DFT results

| Compound | Symmetry | Method | Result | observed |
|---|---|---|---|---|
| aluminium antimonide | Pa3̄, #205 | DFT (PBEsol) | a 7.517 angstrom; ρ 4.651 g/cm^3; average nearest-neighbor distance 2.652 angstrom; shortest Al nearest-neighbor distance 2.652 angstrom | AlSb (cubic, F-43m): density 4.26 g/cm³ (298 K) |
| Ti₂Rh₄Ni₂B (titanium rhodium nickel boride) | I4/mmm, #139 | MACE-MPA-0 (machine-learned potential) | cell volume per atom 13.0 Å^3/atom | - |